Simulation summary

terbium dodecaboride (space group No. 225); LDA+U; DOS near EF (about ±0.4 eV): 0.280 states/eV per atom; largest local magnetic moment (spin contribution): 6.064 μ_B
Sr2Pd3ZnSi4 (space group P-4m2), As substituting for Si (site 2 of 3), 12.5% As; HISS; DOS near EF (about ±0.4 eV): 0.324 states/eV per atom
Ti4MoAl3 (space group P4/mmm), Ge substituting for Al (site 2 of 3), 1 in 12; LDA; DOS near EF (about ±0.4 eV): 0.797 states/eV per atom
Pt₂La₃ (space group No. 148); rev-vdW-DF2; DOS near EF (about ±0.4 eV): 0.936 states/eV per atom
GeSi₅C₅Sn (space group No. 6), bismuth substituting for tin (BiSn), on 1 of 4 sublattice sites; SG4; DOS near EF (about ±0.4 eV): 0.117 states/eV per atom
Zn₈Pd₆IrCo (space group No. 139); SCAN; DOS near EF (about ±0.4 eV): 0.334 states/eV per atom
MoTiSeTe₃ (space group No. 156), neutral missing tellurium atom (VTe) (site 2 of 6), 36-atom simulation cell; optB88-vdW (remark: doubtful: the cell, or its vacuum, may be too small for this result); DOS near EF (about ±0.4 eV): 0.373 states/eV per atom
Ba3Nb4O12 (space group Im-3m); HSE06 (remark: doubtful); DOS near EF (about ±0.4 eV): 0.149 states/eV per atom